{"compound": "monoclinic SbNbS4", "space_group": "P2/m, No. 10", "system": "two-dimensional (2D) nanosheet, thickness of 3 layers", "method": "PBE+D3(BJ)", "work function [eV]": 5.58}
{"compound": "(110)-oriented cubic PbGe surface", "space_group": "F-43m, No. 216", "system": "film thickness 6.8 Å", "method": "PBE", "work function [eV]": 4.55}
{"compound": "RuNiAl3", "space_group": "I4mm", "system": "(100) surface, 6.1 Å film", "method": "r2SCAN", "work function [eV]": 3.97}
{"compound": "(11-20)-oriented rhombohedral Ta2BP surface", "space_group": "R-3m, No. 166", "system": "film thickness 5.0 Å", "method": "PBE", "work function [eV]": 4.21}